Simulation summary

- tetragonal K$_{2}$MgS$_{4}$Sn (I$\bar{4}$2m): MACE-MPA-0 (machine-learned potential) volume 26.2 Å³/atom